{"compound": "clean (10-10) surface of AlN", "system": "surface N atom (bonded to 3 Al, and to Hf of the adsorbate; level with the adsorbate-free surface's top heavy atom) beside reacted Hf(NEtMe)4 (split into C9H24HfN3 (on Al and N) and C3H8N (on Al)), adsorbate coverage of 0.59 per nm²", "method": "r2SCAN+rVV10", "remark": "other products may be lower", "shortest bond length N-Al [Å]": 1.88, "longest bond length N-Al [Å]": 1.90, "bond length N-Hf (to the adsorbate) [Å]": 2.14}